Calculated properties

| formula | system | functional | remark | 250 °C desorption rate constant of the gaseous product, as log10(k/s⁻¹) |
|---|---|---|---|---|
| amorphous SiO2 film surface with an areal OH density of 4.1/nm² | reaction O-H* + Si2H6 → O-SiH2(SiH3)* + H2, 1.45 nm² cell, gas at 10 Pa | transition-state theory on optB88-vdW//r2SCAN+rVV10 | not checked against measurements; one patch of a glass that a learned potential made; the slab has a lower form | 12.4 |